First-principles data

When AuPt$_{4}$Ba$_{2}$Ge$_{3}$ in P$\bar{4}$m2, #115 is calculated with r2SCAN, the density is 11.4 g/cm³. We ran r2SCAN+U on Mo$_{4}$InO$_{6}$ in P4/mbm, #127 and found that its density is 6.81 g/cm³. We ran r2SCAN+U+rVV10 on CoBr$_{2}$·2H$_{2}$O in C2/m, #12 and found that its density is 3.48 g/cm³. Experiment gives it a density of 3.388 g/cm³ (single crystal, 298 K, X-ray density, X-ray Weissenberg). We ran r2SCAN on Ga$_{3}$ZrSc$_{2}$ in Cmmm, #65 and found that its density is 5.77 g/cm³. We ran r2SCAN on CaSr$_{6}$Ba$_{5}$ in Immm, #71 and found that its density is 2.91 g/cm³. We ran r2SCAN on FeHoSi in P4/nmm, #129 and found that its density is 7.65 g/cm³. We ran r2SCAN on CuPdSrSbAs in P4/nmm, #129 and found that its density is 7.08 g/cm³. We ran r2SCAN on Au$_{2}$YSi in Cmcm, #63 and found that its density is 11.2 g/cm³.